With DFT-HSE06, we obtain for CdHg$_{2}$PbSe$_{4}$ (I$\bar{4}$2m) an energy of mixing from PbCd3Se4 and PbHg3Se4 in the I-42m structure of 2.552 meV/atom.